Simulation summary

compound  space group  case  functional  remark  result
V3W  Fm-3m  (110) surface, 10.6 Å film  r2SCAN  -  computed band gap 0.00 eV
TiV2  -  (10-10) film, about 13 Å thick, with Ta for the outermost V  HSE06  -  computed band gap 0.00 eV
tetragonal Pd2ZrLa  P4/mmm  -  PET-OMat-S (machine-learned potential)  -  bulk modulus 86 GPa
tetragonal RuHfPb2O6  I4/m  -  HSE06  -  largest spin moment on one atom 1.483 μB
triclinic In7PAs4Sb2  P1  As_In^0 (site 4 of 7), 28-atom cell, from the pure elements  r2SCAN  -  defect formation energy 1.96 eV
hexagonal BaHSI  P63mc  Vac_H^0, 32-atom cell, from the pure elements  SevenNet-0 (machine-learned potential)  -  defect formation energy 1.23 eV
orthorhombic SnV5  Cmmm  (100) surface, 6.5 Å film  HSE06  doubtful: it includes the strain energy of another functional's geometry  surface energy 2.52 J/m2
tetragonal SnTiSc2N  P4/mmm  In_Sc, 1 in 12  PBEsol  -  density of states within about 0.4 eV of the Fermi level 0.819 states/eV per atom